Simulation summary

Y2RuPd in P4/mmm by r²SCAN -> EFG V$_{zz}$ (Pd) 4.28 ×10²¹ V/m², EFG asymmetry parameter η at the Pd site 0.00, Pd NQCC (absolute value) 68.3 MHz, highest Pd NQR frequency 20.5 MHz
SrZrNbIr2 in I-4m2 by r²SCAN -> EFG V$_{zz}$ (Sr) 4.82 ×10²¹ V/m², EFG asymmetry parameter η at the Sr site 0.00, Sr NQCC (absolute value) 35.5 MHz, highest Sr NQR frequency 5.92 MHz, EFG V$_{zz}$ (Zr) 12.7 ×10²¹ V/m², EFG asymmetry parameter η at the Zr site 0.00
NaBiMgBr$_6$ in P-31c, no. 163 by r²SCAN+rVV10 -> EFG V$_{zz}$ (Na) -0.048 ×10²¹ V/m², EFG asymmetry parameter η at the Na site 0.00, Na NQCC (absolute value) 0.119 MHz, highest Na NQR frequency 0.060 MHz, EFG V$_{zz}$ (Bi) 1.85 ×10²¹ V/m², EFG asymmetry parameter η at the Bi site 0.00
Ga$_2$P$_3$O$_9$F$_3$ in P6$_3$/m, no. 176 by r²SCAN -> EFG V$_{zz}$ (F) 17.0 ×10²¹ V/m², EFG asymmetry parameter η at the F site 0.03
ScPO4·2H2O in P21/c by r²SCAN -> EFG V$_{zz}$ (Sc) 0.93 ×10²¹ V/m², EFG asymmetry parameter η at the Sc site 0.88, Sc NQCC (absolute value) 4.96 MHz, highest Sc NQR frequency 0.975 MHz, EFG V$_{zz}$ (P) 0.31 ×10²¹ V/m², EFG asymmetry parameter η at the P site 0.74
Mg$_3$Pt$_{12}$Ge in P4/mmm, no. 123 by r²SCAN -> EFG V$_{zz}$ (Ge) 0.52 ×10²¹ V/m², EFG asymmetry parameter η at the Ge site 0.00, Ge NQCC (absolute value) 2.48 MHz, highest Ge NQR frequency 0.413 MHz
MnTaS$_4$ in P2/m, no. 10 by r²SCAN+rVV10 -> EFG V$_{zz}$ (Mn) 2.40 ×10²¹ V/m², EFG asymmetry parameter η at the Mn site 0.11, Mn NQCC (absolute value) 19.1 MHz, highest Mn NQR frequency 5.72 MHz, EFG V$_{zz}$ (Ta) 14.6 ×10²¹ V/m², EFG asymmetry parameter η at the Ta site 0.88
CaLa2O4 in Pnma by r²SCAN -> EFG V$_{zz}$ (Ca) 2.55 ×10²¹ V/m², EFG asymmetry parameter η at the Ca site 0.10, Ca NQCC (absolute value) 2.52 MHz, highest Ca NQR frequency 0.539 MHz